r²SCAN+rVV10 run on α-cristobalite SiO₂ (101) with silanol number αOH = 4.9 nm⁻² (single silanols), C atom (bonded to 3 H and C; one of 8 alike) of intact adsorbed Zr(OiPr)4, at a coverage of 0.61/nm² (remark: at best metastable, as a reacted form is lower) finished: bond length C-H = 1.09 Å, bond length C-C = 1.52 Å, height above the adsorbate-free surface's top heavy atom = 5.9 Å
HSEsol run on 4H-carborundum, substitutional Ga impurity at the Si site complexed with a substitutional Sc impurity at the Si site (GaSi–ScSi), most stable geometry for each charge state (remark: the pair may not be bound; not checked against measurements) finished: relaxation volume (charge -2, Fermi level at the valence band top) = 14.1 Å³, relaxation volume (charge -2, Fermi level at the conduction band bottom) = 13.4 Å³, slope of the formation energy with tensile biaxial strain in the (001) plane (charge -2, Fermi level at the valence band top) = -369 meV/%, slope of the formation energy with tensile strain under uniaxial stress along [100] (charge -2, Fermi level at the valence band top, minimum over orientations) = -148 meV/%, slope of the formation energy with tensile strain under uniaxial stress along [100] (charge -2, Fermi level at the valence band top, maximum over orientations) = -144 meV/%
PBEsol ΔSCF on r²SCAN+rVV10 geometries run on bare β-Si3N4(10-10), Zn atom (bonded to 2 C, and to 2 N of the surface) of intact adsorbed ZnEt2, coverage 0.76 per nm² (remark: not checked against measurements; at best metastable, as a reacted form is lower) finished: core-level Zn 2p3/2 binding-energy shift (relative to Zn bonded to 2 C in gaseous ZnEt2) = -2.66 eV
PBEsol ΔSCF on r²SCAN+rVV10 geometries run on pristine Pt(111), O atom (bonded to C, and to Pt of the surface) of intact adsorbed HCOOH, at a coverage of 0.94/nm² (remark: not checked against measurements) finished: core-level O 1s binding-energy shift (relative to O bonded to C in gaseous HCOOH, after adding the adsorbate-free surface's work function) = -1.18 eV
r²SCAN with semicore states run on amorphous Ga₂O₃, Ga atom (bonded to 5 O at 1.86 to 2.15 Å), pristine, quenched model 6 (remark: such values missed their lab check; a learned potential made the glass) finished: quadrupole coupling C_Q of ⁷¹Ga = -22.3 MHz
DFT (r2SCAN) run on c-boron monoarsenide, substitutional Mn impurity at the B site (MnB) finished: Bader charge of the Mn atom (defect charge +1) = 0.75 e, Bader charge of the Mn atom (defect charge 0) = 0.75 e, Bader charge of the Mn atom (defect charge -1) = 0.75 e
DD-PBE0 run on interstitial O₂ molecule in a-InZnO with In:Zn = 1:5 (remark: a learned potential made the glass; not checked against measurements, and a related check on crystals missed) finished: standard deviation over sites beside voids of the effective correlation energy U = 0.60 eV
ωB97M-V//ωB97X-D3(BJ) run on gas-phase conversion of Pt(CH₃)Cl(CO)₂ to PtCl₂(CO)₂ via protonolysis by HCl with release of CH₄ (remark: this method missed its lab check on activation energies) finished: activation enthalpy at 298 K (from separated reactants, singlet path) = 127.2 kJ/mol
ωB97X-D3(BJ) run on an intermediate of the gas-phase ligand exchange Nb(N(CH3)2)5 + Al(CH3)3 → Nb(N(CH3)2)4(CH3) + Al(N(CH3)2)(CH3)2, singlet, with both the old and the new bonds, off the path finished: Al-N distance (bond that the reaction forms) = 1.94 Å, Al-N Mayer bond order (bond that the reaction forms) = 0.57
DFT (r2SCAN) run on amorphous ternary oxide containing gallium and zinc in a mole ratio of 1 to 1, Ga atom (bonded to 4 O; 2.84 Å from the defect) at an O vacancy (charge 0; the missing O was bonded to 1 Ga and 2 Zn; nearest metals Ga at 1.5 Å, Zn at 1.8 Å, Zn at 2.1 Å, Ga at 2.8 Å and Ga at 3.3 Å) (remark: such values missed their lab check; a learned potential made the glass) finished: quadrupole coupling C_Q of ⁷¹Ga = 23.1 MHz, field-gradient asymmetry η = 0.49
r²SCAN+rVV10 run on a free-standing (001) film of 6 cation layers cut from polar orthorhombic (Pca21) HfO2, polar axis c, 1×2 cell, with 2 × (OH⁻ added on the positive face and H⁺ added on the negative face), doped with 2 Sc for Hf and 1 O vacancy per 52 Å² cell, dopants in the outermost cation layer at the polarization's negative face (remark: not checked against measurements) finished: mean change on doping in the bond vectors of cation layer 1 (counted from the polarization's positive face) = 0.00 Å, mean change on doping in the bond vectors of cation layer 2 (counted from the polarization's positive face) = 0.01 Å, mean change on doping in the bond vectors of cation layer 3 (counted from the polarization's positive face) = 0.02 Å, mean change on doping in the bond vectors of cation layer 4 (counted from the polarization's positive face) = 0.06 Å, mean change on doping in the bond vectors of cation layer 5 (counted from the polarization's positive face) = 0.23 Å, mean change on doping in the bond vectors of cation layer 6 (counted from the polarization's positive face) = 0.74 Å
binary-encounter-Bethe (BEB) theory on G0W0 levels//ωB97X-D3(BJ) run on gaseous SiFCl3, name: trichlorofluorosilane (remark: not checked against measurements) finished: electron energy at the peak of the ionization cross section = 76 eV
PBEsol on HSE06 geometries run on magnesium monoxide, substitutional Ti impurity at the Mg site complexed with a H interstitial (Ti_Mg–Hᵢ), charge 0, spin 1/2, about Cs symmetry, nucleus: H with 1 Ti at 1.62 Å and 3 Mg at 1.84 to 1.88 Å, part of the defect, 1.62 Å from the atom with the most spin finished: isotropic ¹H hyperfine coupling a = -45.9 MHz, axial ¹H hyperfine coupling b (A∥ = a + 2b) = 13.5 MHz, net spin on the atom (in its Voronoi cell) = 0.017 electrons
DFT (r2SCAN) run on amorphous multicomponent oxide with In, Ga and Zn cations in a mole ratio of 3:1:2, O atom (bonded to 2 In and 1 Ga; 1.97 Å from the defect) at interstitial H (charge +1; as a hydroxyl; nearest metals In at 2.4 Å, In at 2.4 Å, Ga at 2.4 Å, Zn at 2.6 Å and Zn at 3.2 Å) (remark: not checked against measurements; a learned potential made the glass; without the cell's charged background, about 0.2 eV higher per unit of positive charge; with the core hole its sign may differ) finished: initial-state O 1s binding-energy shift (relative to its element's mean in the defect-free film) = -0.33 eV, initial-state O 1s binding-energy shift (relative to the same atom without the defect) = 0.34 eV
DFT (r2SCAN) run on C [Fd-3m], Al on C's site next to interstitial H, net spin 0 μB at charge 0 and 1 μB at charge -1 (remark: the pair isn't bound at some charges; one vibration describes it poorly; such barriers missed their lab check, and real ones can be far lower) finished: classical capture barrier from the configuration-coordinate curves (electron capture at charge 0) = 1.48 eV
HSE06//r²SCAN+rVV10 run on (2×1)-reconstructed Ge(100) with OH/H-capped dimers (one of each per dimer, every OH on the same side of the row) after OH→F exchange of 1.6 per nm², surface unit cell of 1.28 nm² (remark: r2SCAN+rVV10 missed its lab check on level shifts) finished: shift of the vacuum level from the unmodified surface (against the potential deep in the slab) = 0.54 eV
r²SCAN on HSE06 geometries run on rutile germanium oxide, substitutional Mn impurity at the Ge site (MnGe), charge 0, spin 3/2, about D2h symmetry, nucleus: O with 3 Ge at 1.88 to 1.92 Å, 4.32 Å from the atom with the most spin, mean of 2 alike finished: quadrupole coupling eQVzz/h of ¹⁷O = 7.92 MHz, net spin on the atom (in its Voronoi cell) = -0.004 electrons
one-shot HSE06 on r²SCAN+rVV10 orbitals and geometries run on free-standing (001) slab of antipolar orthorhombic (Pbca) ZrO₂ with 6 cation layers, indexed with a = 10.1 Å, b = 5.3 Å, c = 5.1 Å, no adsorbates, Gd-doped in the second cation layer, 2 Gd on Zr sites and 1 O vacancy per 53 Å² cell (remark: not checked against measurements) finished: solution energy (taking up bixbyite Gd2O3 and giving off monoclinic ZrO2) = -0.394 eV per Gd
one-shot HSE06 on r²SCAN+rVV10 orbitals and geometries run on a free-standing (10-10) film of 4 cation layers cut from hexagonal (P-3m1) La2O3, indexed on a 3.9 × 3.9 × 6.1 Å cell, 2×1 cell, with 2 H2O taken up on each face per 48 Å² cell (remark: not checked against measurements; the bare film is only metastable; sensitive to the arrangement of H) finished: change in ionisation energy from the bare film (from the bulk band edge, mean of both faces) = -0.09 eV
ωB97M-V/SMD//B3LYP-D4 run on Si(OH)F₂–OSiH₃ + H₃O⁺(aq) (Si–O acid hydrolysis, SiO₂ cluster model), associative pathway, 6 additional explicit waters, etchant concentration 1 mol/L (remark: this method missed its lab check; probably too high, as the hydronium must stay beside the bond) finished: electronic energy of the reactant complex relative to the separated reactants = -39.2 kJ/mol, electronic energy of the first transition state relative to the separated reactants (Si-O forms) = -23.7 kJ/mol, electronic energy of the first intermediate relative to the separated reactants (adduct) = -41.8 kJ/mol, electronic energy of the second transition state relative to the separated reactants (H transfer) = -26.1 kJ/mol, electronic energy of the second intermediate relative to the separated reactants (adduct) = -39.3 kJ/mol, electronic energy of the third transition state relative to the separated reactants (H transfer) = -13.2 kJ/mol
LAK ΔSCF on r²SCAN geometries run on amorphous ternary oxide containing indium and gallium in a mole ratio of 2 to 1, In atom (with a share of the trapped electrons; neighbours O at 2.07, 2.17, 2.21 and 2.59 Å; nearest metal In at 2.76 Å; 4.67 Å from the defect) at interstitial H (charge -1; as a hydroxyl; nearest metals Ga at 2.5 Å, In at 2.5 Å, In at 2.9 Å, In at 2.9 Å and Ga at 2.9 Å) (remark: not checked against measurements; a learned potential made the glass; metals trap two of the electrons, and in HSE06 such forms are almost never as stable as charge +1; includes a lasting rearrangement of the glass; without the cell's charged background, about 0.2 eV higher per unit of positive charge) finished: core-level In 3d binding-energy shift (relative to its element's mean in the defect-free film) = -0.40 eV
DFT (r2SCAN) run on trigonal divanadium nitride [P-31m], F interstitial (Fᵢ), p(HF) = p(H₂) = 1 bar, assuming no compound formation (remark: not checked against measurements) finished: log10 of the solubility in F atoms per host atom (100 °C) = -33.2, log10 of the solubility in F atoms per host atom (400 °C) = -20.8, log10 of the solubility in F atoms per host atom (800 °C) = -14.9
LC-ωPBE-D3(BJ)/SMD//B3LYP-D4 run on the aqueous cleavage of the Hf-O bond of Hf(OSiH3)2(OH)-OSiH3 (a cluster model of a silicate of Hf) by HF, 3 further explicit waters, etchant at 1 mol/L, a path on which the metal first binds the new group (remark: this method missed its lab check; the change with temperature is unreliable; the metal has fewer neighbors than in many solids, so may react far more easily than its film; the metal may hold too few waters; ωB97M-V's barriers on metals are below measured ones; forms with a further bridge, which can be much lower, were left out) finished: log10 of the Eyring rate per bond in s⁻¹ (80 °C, 1 mol/L of etchant) = 3.5
PBE0-D3(BJ)//ωB97X-D3(BJ) run on post-reaction complex of the silylation SnCl₂ + SiHCl₃ → Sn(SiCl₃)Cl + HCl in the gas phase, singlet state (remark: not checked against measurements) finished: enthalpy at 298 K relative to the separated reactants = 73.2 kJ/mol
hybrid DFT (HSE06) run on wurtzite AlN [P63mc], Ti on Al's site, charge 0, spin 1/2, about Cs symmetry, nucleus: Al with 4 N at 1.86 to 1.90 Å, 3.17 Å from the atom with the most spin, mean of 2 alike (remark: the isotropic part lacks core polarization) finished: principal ²⁷Al hyperfine value (smallest in size) = 11.7 MHz, principal ²⁷Al hyperfine value (middle in size) = 12.4 MHz, principal ²⁷Al hyperfine value (largest in size) = 15.2 MHz
PBEsol on HSE06 geometries run on ordered Hf₀.₅Zr₀.₅O₂ [Pc], substitutional F impurity at the O site complexed with a substitutional Y impurity at the Zr site (FO–YZr), polar orthorhombic phase, Hf and Zr in alternate (001) planes, charge +1, spin 1/2, on the O site with 1 Hf and 2 Zr at a mean 2.11 Å, about C1 symmetry, nucleus: Hf with 7 O at 2.09 to 2.24 Å, 2.12 Å from the atom with the most spin (remark: a lower, rearranged state exists; the isotropic part lacks core polarization) finished: isotropic ¹⁷⁷Hf hyperfine coupling a = -14.0 MHz, axial ¹⁷⁷Hf hyperfine coupling b (A∥ = a + 2b) = -0.39 MHz
DD-r²SCAN run on rutile tin(IV) oxide [P4₂/mnm], substitutional Co impurity at the Sn site (CoSn), μ_tot(q = +1) = 2 μB, μ_tot(q = 0) = 1 μB (remark: the spin is unsure) finished: transition level above valence band (+1/0) = 0.52 eV, transition level below conduction band (+1/0) = 3.46 eV
BEEF-vdW on rev-vdW-DF2 geometries run on pristine Re(0001), ordered monolayer of the carboxylic acid C11H5F17O2 (R-COOH → RCOO* + ½ H2, R = 1H,1H,2H,2H-perfluorodecyl), molecular coverage 2.54 nm⁻², 1 per periodic cell (remark: this kind of calculation missed its lab check; such changes were mostly too negative) finished: change in work function on coating = 0.21 eV
hybrid DFT (HSE06) run on cubic boron nitride [F-43m], substitutional Fe impurity at the B site (FeB), N↑ − N↓ equivalent to 0 μB at q = +1 and 1 μB at q = 0, higher-lying local minimum at q = 0 (remark: a lower electronic state was found; such barriers missed their lab check, and real ones can be far lower) finished: classical capture barrier from the configuration-coordinate curves (hole capture at charge 0) = 0.93 eV, Marcus capture barrier (hole capture at charge 0) = 0.82 eV
r²SCAN on r²SCAN+rVV10 geometries run on clean (101) face of TiO₂ in the anatase structure, reacted SiH2I2 (split into H2ISi (on O and Ti) and I (on Ti)), at a coverage of 0.86/nm² (remark: other products may be lower) finished: shift of the vacuum level by the adsorbate (relative to the adsorbate-free surface) = 0.18 eV
RPBE at r²SCAN's lattice run on cubic scandium(III) oxide, substitutional F impurity at the O site complexed with a H interstitial (F_O–Hᵢ), charge -1, C1 symmetry, local vibrational mode: the 2nd highest of 3 finished: harmonic wavenumber (80-site cell, one k-point) = 1261 cm-1
ωB97X-D3(BJ) run on gaseous Cu(acac)(thf), name: (acetylacetonato)(tetrahydrofuran)copper finished: Hirshfeld charge on the Cu atom = 0.31 e, Hirshfeld charge on the acetylacetonato ligand = -0.48 e, Hirshfeld charge on the tetrahydrofuran ligand = 0.17 e